DFT results

Crystal  Symmetry  Case  Theory  Volume [Å³ per atom]
ordered IrBiTe0.25S0.75  R3  -  DFT (LDA)  20
MgCu2WN4  I-42m  +3% uniaxial strain along [100]  DFT-r2SCAN  12